When a freestanding (010)-oriented monoclinic HfO2 (P21/c) thin film with a thickness of 5 cation layers (unpassivated) is calculated with one-shot HSE06 on r2SCAN+rVV10 orbitals and geometries (remark: not checked against measurements; the k-mesh can miss a band edge), the EA (bulk band edge, mean of both faces) is 3.22 eV.